{"formula": "Hf2TiSnS8", "case": "sheet, +0.8% biaxial strain in its plane", "xc": "hybrid DFT (HSE06)", "calculated direct band gap [eV]": 1.615}
{"formula": "ClI2NY2", "sg": "P-4m2, no. 115", "xc": "HSE06@PBE", "calculated direct band gap [eV]": 1.602}
{"formula": "K5AuAs2", "sg": "P63/mmc", "case": "+1.6% biaxial strain in the (10-10) plane", "xc": "HSE06@PBE", "calculated direct band gap [eV]": 0.953}
{"formula": "O6Si2Ti", "sg": "C222, no. 21", "case": "in the unit cell of GeSi2O6", "xc": "DFT (LDA)", "calculated direct band gap [eV]": 4.567}